First-principles data

[rigid-ion Morse (force field)] ordered Mg0.4Zn0.6O (R3m): bulk elastic modulus = 139 GPa
[PBEsol] Zn2SeTe (P-4m2): bulk elastic modulus = 57 GPa